Q: What does DFT (PBEsol) give for ZrNF [F-43m] (+1% uniaxial strain along [001], other dimensions held)?
A: The static dielectric constant κ is 36.9.

Task: estimate the DFT (PBEsol) result for cubic HfO2 (at 8 GPa).
Answer: static dielectric constant κ 30.6
When HfO2 (Fm-3m) at ambient pressure is measured, the static permittivity is 22 (single crystal, 298 K, stabilized with 15% yttria).